DFT results

STO [Amm2] / DFT-PBEsol / unit cell dimension a 3.893 Å / b 5.513 Å / lattice parameter c 5.517 Å / ρ_calc 5.145 g/cm3 / average nearest-neighbor distance 2.073 Å / shortest interatomic distance involving Ti 1.906 Å [experiment: SrTiO3 (tausonite, cubic perovskite, Pm-3m): density 5.12 g/cm³]
Y3ScCu4 [Im-3m], -0.5% equibiaxial strain in (111) / DFT-r2SCAN / unit cell dimension a 6.806 Å / ρ_calc 5.960 g/cm3 / average nearest-neighbor distance 2.941 Å / d_min(Sc–first shell) 2.941 Å / distance from scandium to the furthest atom in its first coordination sphere 2.965 Å / perpendicular strain ε⊥ along the (111) normal 0.407 %